Simulation summary

According to DFT-r2SCAN, La on Si's site in MoSi2 [I4/mmm] has a Bader charge of La of 0.86 e, a magnetic moment of La of 0 μB, a relaxation volume of 18.9 Å³, a shortest La-Mo distance of 2.49 Å and a shortest La-Si distance of 2.76 Å.

At the DD-RSH-CAM level, a Ta interstitial (Ta_i) in tetragonal zirconium orthosilicate (ZrSiO4) [I41/amd, tetragonal] (remark: a lower state may be missing; a charge may not be stable; this method missed its lab check on levels) shows a zero phonon line (electron capture at charge +4) of 4.00 eV, a relaxation energy (electron capture at charge +4) of 0.91 eV, a mean phonon energy (electron capture at charge +4) of 87 meV, a lower bound on the Huang Rhys factor (electron capture at charge +4) of 10.4, a classical barrier to nonradiative capture (electron capture at charge +4) of 2.63 eV and an emission peak if radiative (electron capture at charge +4) of 3.09 eV.

At the rev-vdW-DF2 on r2SCAN+rVV10 geometries level, the reaction Si-C + CH3OH → Si-OCH3 + H-C of one molecule with one Si-C bond in a-SiOCN (11 at.% H, Si40O40N18C10H14 supercell) (at the bond giving the lowest saddle point located) (remark: barely checked against measurements; the glass is a bond-switching model; probably about 0.2 eV too low, to judge by coupled cluster on molecules) shows an activation barrier (from the molecule's lowest state beside the bond) of 0.18 eV.

According to PBEsol on r2SCAN geometries, K diffusion by exchange with a vacancy in trigonal divanadium nitride (V2N) [P-31m, trigonal] (substituting for V, as a complex with a vacant V site) (remark: the same calculation in r2SCAN missed its lab check) has an activation energy of diffusion at a fixed vacancy concentration of 1.84 eV.

According to PBEsol on HSE06 geometries, substitutional Os on the Ti site (Os_Ti) in antiferrodistortive STO (charge +3, spin 1/2, about C1 symmetry, nucleus: Sr with 12 O at 2.67 to 2.89 Å, 3.45 Å from the atom with the most spin, mean of 2 alike) (remark: some of the distortion may be the host's own; the isotropic part lacks core polarization) has an isotropic ⁸⁷Sr hyperfine coupling a of -1.37 MHz and an axial ⁸⁷Sr hyperfine coupling b (A∥ = a + 2b) of -0.26 MHz.

At the DFT-HSE06 level, substitutional N on the O site (N_O) in rhombohedral perovskite LAO (M_tot = 0 μ_B at q = +3, M_tot = 1 μ_B at q = +2, metastable state at q = +2) (remark: it has rearranged away from the named sites; one charge is never the lowest (negative U); such values missed their lab check) shows a relaxation energy (charge +3, from the geometry of charge +2) of 1.38 eV, a Huang Rhys factor (charge +3, from the geometry of charge +2) of 41, an effective phonon energy (charge +3, along the +3/+2 configuration coordinate) of 28 meV, an effective phonon energy (charge +2, along the +3/+2 configuration coordinate) of 29 meV and an emission width at 0 K (hole capture at charge +2) of 0.55 eV.

According to binary-encounter-Bethe (BEB) theory on G0W0 levels//ωB97X-D3(BJ), gaseous SiH2(OMe) (name: dihydrido(methoxo)silicon) (remark: this method missed its lab check) has a peak total electron-impact ionization cross section of 8.82 Å².

According to RPBE//rev-vdW-DF2, HCO adsorbed on Mo(321) precovered with 7.2 Cl per nm² (1.11 nm² cell) (remark: the same calculation in rev-vdW-DF2 missed its lab check on clean surfaces) has a formation energy (against CH4(g), H2O(g) and H2(g)) of 1.71 eV and a change in adsorption energy from the clean surface (positive if weaker) of 0.82 eV.

According to PBEsol on rescaled r2SCAN geometries, a He interstitial (He_i) in cubic Mo3Al [Pm-3n, cubic] (He partial pressure 1 bar, compound phases not considered) (remark: not checked against measurements) has a log10 of the solubility in He atoms per host atom (100 °C) of -72.1, a log10 of the solubility in He atoms per host atom (400 °C) of -42.7 and a log10 of the solubility in He atoms per host atom (800 °C) of -29.0.

At the binary-encounter-Bethe (BEB) theory on G0W0 levels//ωB97X-D3(BJ) level, gaseous ZnMe(nBu) (name: butyl(methyl)zinc) (remark: this method missed its lab check) shows a peak total electron-impact ionization cross section of 18.3 Å².

According to DD-PBE0 on HSE06 geometries, a Be substitutional neighboring an Al substitutional (Be_C–Al_C) in cubic carbon (C) [Fd-3m, cubic] (charge +1, spin 1, about C3v symmetry, nucleus: Be with 6 C at 1.66 to 1.85 Å and 1 Al at 1.94 Å, part of the defect, 3.46 Å from the atom with the most spin) has an isotropic ⁹Be hyperfine coupling a of 0.67 MHz, an axial ⁹Be hyperfine coupling b (A∥ = a + 2b) of 0.07 MHz, a quadrupole coupling eQVzz/h of ⁹Be of 1.15 MHz and a net spin on the atom (in its Voronoi cell) of 0.017 electrons.

According to r2SCAN ΔSCF on r2SCAN+rVV10 geometries, a surface Hf atom (bonded to 5 O and N, and to F of the adsorbate; 1.2 Å below the adsorbate-free surface's top heavy atom; one of 2 alike) beside reacted MoF6 (split into F5Mo (on O) and F (on Hf)) on aminated monoclinic HfO2(001), with 3.8 bridging NH2 and 3.8 bridging OH per nm² (coverage 0.95 per nm²) (remark: its lab check passed, but had no case like this; the surface is metastable, as it has a lower form; other products may be lower; less sure for a transition metal in a compound) has a core-level Hf 4f7/2 binding-energy shift (relative to the substrate's own line) of -0.14 eV, an initial-state part of the Hf 4f7/2 shift (relative to the substrate's own line) of -0.28 eV and a final-state (screening) part of the Hf 4f7/2 shift (relative to the substrate's own line) of 0.14 eV.